| Crystal | Case | Theory | Remark | per-cell infrared absorption intensity summed over x and y in the surface plane [km/mol] |
|---|---|---|---|---|
| otherwise hydrogen-saturated 2×1 silicon (001) surface | band of the antisymmetric Si-C stretch of C bonded to four Si (mixed with the rock of SiH2 bonded to C and Cl; the higher in wavenumber of 2 such; one mode per cell) at the reacting site after the step SiH2Cl2(g) → SiH2Cl* + Cl* (at the two atoms of one dimer (bare Si and bare C)), slab model with a cell area of 2.4 nm² | DFT-PBEsol | not checked against measurements; the product may have lower forms; rough, from few k-points | 710 |